Computed values

HSE06-D3(BJ) on r²SCAN+rVV10 geometries run on stack of two oppositely oriented HfS2 monolayers halfway between the AbC AcB and AbC BaC arrangements, anion sites in capitals, lowest plane first, at a biaxial strain of +4% (remark: not checked against measurements; sensitive to the layer spacing, which this method didn't relax) finished: total energy relative to the AbC AcB stacking = 19.68 meV per unit cell
DFT-LDA run on 180°-twisted PtS2 bilayer with AbC CbA stacking, anion sites in capitals, lowest plane first, at a biaxial strain of -2% (remark: not checked against measurements) finished: total energy relative to the AbC AcB stacking = 97.27 meV per unit cell, vertical distance between the nearest atomic planes of adjacent layers = 3.660 Å
optB86b-vdW run on 180°-twisted SnS2 bilayer with AbC CbA stacking, anion sites in capitals, lowest plane first, at a biaxial strain of +4% (remark: not checked against measurements; sensitive to the choice of valence shells) finished: total energy relative to the AbC AcB stacking = 105.31 meV per unit cell, vertical distance between the nearest atomic planes of adjacent layers = 3.728 Å
r²SCAN+rVV10 run on antiparallel bilayer of PtSe2 on SnS2 with its upper layer shifted 5/12 of the cell's long diagonal from AbC CbA stacking, sites lettered from the bottom, anions in capitals, strained to a common lattice, AbC AcB is at 1/3 (remark: not checked against measurements) finished: total energy relative to the AbC AcB stacking = 10.87 meV per unit cell, vertical distance between the nearest atomic planes of adjacent layers = 3.140 Å, out-of-plane potential difference (top minus bottom, in vacuum) = 13.2 mV
HSE06-D3(BJ) on r²SCAN+rVV10 geometries run on an antiparallel bilayer of PtSe2 in AbC CbA stacking, at +2% biaxial strain, sites lettered from the bottom, anions in capitals (remark: not checked against measurements; sensitive to the layer spacing, which this method didn't relax) finished: total energy relative to the AbC AcB stacking = 233.97 meV per unit cell
HSE06-D3(BJ) on r²SCAN+rVV10 geometries run on an antiparallel bilayer of ZrSe2 midway between AbC AcB and AbC BaC stacking, at +2% biaxial strain, sites lettered from the bottom, anions in capitals (remark: not checked against measurements; sensitive to the layer spacing, which this method didn't relax) finished: total energy relative to the AbC AcB stacking = 23.73 meV per unit cell
HSE06-D3(BJ) on r²SCAN+rVV10 geometries run on an antiparallel bilayer of HfSe2 on ZrSe2 in AbC BaC stacking, sites lettered from the bottom, anions in capitals, strained to a common lattice (remark: not checked against measurements; sensitive to the layer spacing, which this method didn't relax) finished: total energy relative to the AbC AcB stacking = 3.45 meV per unit cell
r²SCAN+rVV10 run on stack of two oppositely oriented SnSe2 monolayers halfway between the AbC AcB and AbC BaC arrangements, anion sites in capitals, lowest plane first, at a biaxial strain of -2% (remark: not checked against measurements) finished: total energy relative to the AbC AcB stacking = 16.85 meV per unit cell, vertical distance between the nearest atomic planes of adjacent layers = 3.289 Å